Calculations on Ag2PAsO6 (P-1) with PBEsol yield a Debye temperature derived from elastic moduli of 341.6 K.